DFT results

Compound, System, Functional, Remark, Initial-state part of the Sb 3d5/2 shift (relative to Sb bonded to 3 Si in gaseous Sb(SiMe3)3) [eV]
α-cristobalite SiO2(101) with 4.9 Q³ silanols/nm², "Sb atom (in C6H18ClSb2Si2; bonded to 2 Si and Sb) of the adsorbed product of the step O-SbCl2* + Sb(SiMe3)3 → O-SbCl(Sb(SiMe3)2)* + SiMe3Cl (earlier: SbCl3 binds at O-H and loses Cl as HCl), coverage 0.61 per nm²", r²SCAN ΔSCF on r²SCAN+rVV10 geometries, not checked against measurements; the product may have lower forms, 1.04